DFT results

## baddeleyite (ZrO2), Ga–La complex (Ga_Zr–La_Zr), charge -1, spin 1/2, about C1 symmetry, nucleus: Zr with 7 O at 2.07 to 2.22 Å, 2.18 Å from the atom with the most spin
r2SCAN on HSE06 geometries results
remark: this charge is never the stable one; the isotropic part is numerically unsure by about 3 MHz; the isotropic part lacks core polarization; in a test radical the isotropic part was over 25% off the all-electron value
isotropic hyperfine parameter a for zirconium-91: 5.79 MHz

## HfZrO4 [Pc], Co dopant on a Hf site (Co_Hf), polar orthorhombic phase, Hf and Zr in alternate (001) planes, charge +1, spin 1, about C1 symmetry, nucleus: Zr with 7 O at 2.08 to 2.29 Å, 3.63 Å from the atom with the most spin
r2SCAN on HSE06 geometries results
remark: hardly checked against measurements for such a metal; a lower, rearranged state exists; the ground state is unsure; the isotropic part is numerically unsure by about 3 MHz; the isotropic part lacks core polarization; in a test radical the isotropic part was over 25% off the all-electron value
isotropic hyperfine parameter a for zirconium-91: -2.81 MHz